First-principles data

[SCAN+rVV10] KClF2 (R-3m, No. 166), (11-20) surface, 10.8 Å thick (remark: doubtful: it includes the strain energy of another functional's geometry): surface energy = 0.22 J/m2
[DFT (LDA)] PdCs2Te2 (Immm, No. 71), (010) surface, 16.4 Å thick (remark: doubtful: it includes the strain energy of another functional's geometry): surface energy = 0.39 J/m2
[PET-MAD-S 1.6 (machine-learned potential)] Au2PtLa8 (C2/m, No. 12), (110) surface, 5.0 Å thick: surface energy = 0.68 J/m2
[BEEF-vdW] UNi2As2 (P4/nmm), (100) surface, 8.3 Å film (remark: doubtful: it includes the strain energy of another functional's geometry): surface energy = 0.90 J/m2
[DFT-PBEsol] Ti4InBiN2 (P-6m2), (11-20) surface, 8.0 Å film: surface energy = 1.56 J/m2
[SevenNet-l3i5 (machine-learned potential)] ilmenite-type zinc metagermanate (R-3, No. 148), (10-11) surface, 12.4 Å thick: surface energy = 1.14 J/m2
[DFT-HSE06] In5As2Sb3 (Imm2, No. 44), (100) surface, 9.0 Å thick (remark: doubtful: it includes the strain energy of another functional's geometry): surface energy = 0.43 J/m2
[TM] In3Te (R-3m, No. 166), (11-20) surface, 6.2 Å thick (remark: doubtful: it includes the strain energy of another functional's geometry): surface energy = 0.41 J/m2
[SevenNet-l3i5 (machine-learned potential)] BiSnPt2 (P-6m2, No. 187), (11-20) surface, 10.6 Å thick: surface energy = 0.54 J/m2
[HISS+SOC] Sr4BiBr5 (C2/m), (010) surface, 9.2 Å film (remark: doubtful: it includes the strain energy of another functional's geometry): surface energy = 0.37 J/m2
[DFT-PBEsol] Zn2Pd3Pt2 (C2/m, No. 12), (100) surface, 13.1 Å thick: surface energy = 1.96 J/m2
[HSE03] Nb2SnBaO8 (C2/m, No. 12), (100) surface, 9.0 Å thick (remark: doubtful: it includes the strain energy of another functional's geometry): surface energy = 1.67 J/m2
[MACE-MPA-0 (machine-learned potential)] AlIrU (P-62m, No. 189), (10-10) surface, 11.8 Å thick: surface energy = 1.65 J/m2
[MACE-MPA-0 (machine-learned potential)] VIr5 (Cmmm), (100) surface, 7.6 Å film: surface energy = 2.88 J/m2
[PET-OMAD-S (machine-learned potential)] Zr4AuIn3 (P4/mmm), (110) surface, 11.0 Å film: surface energy = 1.39 J/m2
[PET-OMat-S (machine-learned potential)] In4GaAs2Sb3 (Imm2), (100) surface, 6.7 Å film: surface energy = 0.39 J/m2